Within DFT (r2SCAN), Tl5Y3 (space group Cmcm, orthorhombic) is found to have an elongation of the equilibrium morphology of 1.01, a flatness of the equilibrium crystal habit of 1.121, a dominant facet family's share of the equilibrium crystal shape (ECS) area of 39 %, a weighted surface energy γ̄ (Wulff shape) of 0.79 J/m², a 5 nm particle formation energy of -0.251 eV/atom and a sphericity (Wulff construction) of 0.95.
Within DFT (r2SCAN), N(i) in Cu4Ge (space group I4/m, tetragonal) is found to have a binding energy of an extra nitrogen atom to the host lattice of -2.02 eV, a partial atomic volume of a single added N atom of 10.7 Å3 and a change in total cell magnetisation on addition of one nitrogen atom of 0.00 μ_B.
Al3ZnY2 (space group R-3m, rhombohedral) was studied in DFT (r2SCAN), where its ρ equals 4.53 g/cm³, its E_hull (compound itself excluded from the hull) equals 14 meV per atom, its E_coh equals 3.95 eV/atom and its DOS(EF) equals 0.60 per eV per atom.
Within DFT (r2SCAN), Ba2O2F2 (space group C2/m, monoclinic) is found to have a ρ of 5.29 g/cm³, an E_hull (compound itself excluded from the hull) of 18 meV per atom and an E_coh of 5.04 eV/atom.